Simulation summary

GGA-PBEsol predicts that NiSi (C2/m) has a mean distance from the Ni site to its 4 nearest neighbours of 2.290 Å.